Computed values

1. ferroelectric orthorhombic hafnia, Mg_Hf defect, net spin 1 μB at charge +1 and 0 μB at charge 0, in a metastable form at charge 0: HISS + one-dimensional multiphonon theory with HSE06 coupling (remark: the same atoms are lower as another defect; near or past the s-wave limit, so it only shows fast capture; such values missed their lab check badly, and real capture can be far faster) direct multiphonon capture cross-section at 300 K (hole capture at charge 0) 5.6e-14 cm²